Compound & Space group & Case & Theory & Result \\
\hline
27R-silicon carbide & - & +1% uniaxial strain along [1-100] & EDIP (force field) & E$_{strain}$ 1.224 meV atom⁻¹; σ$_{uniaxial}$ (tensile > 0) 3.772 GPa \\
HfSTe & - & sheet, +2.4% biaxial strain in its plane & r2SCAN & E$_{strain}$ 11.63 meV atom⁻¹; average in-plane stress (tensile positive) 1.883 N/m \\
Na$_{5}$AgF$_{6}$ & P2/m & +0.8% uniaxial strain along [100] & PET-MAD-S 1.6 (machine-learned potential) & E$_{strain}$ 0.159 meV atom⁻¹; σ$_{uniaxial}$ (tensile > 0) 0.513 GPa \\
SnGeSb4Te8 & - & sheet, +1.6% uniaxial strain in its plane, at right angles to a shortest lattice vector, other dimensions held & PET-OMat-S (machine-learned potential) & E$_{strain}$ 1.012 meV atom⁻¹; σ$_{2D}$ (uniaxial, tensile positive) 0.842 N/m \\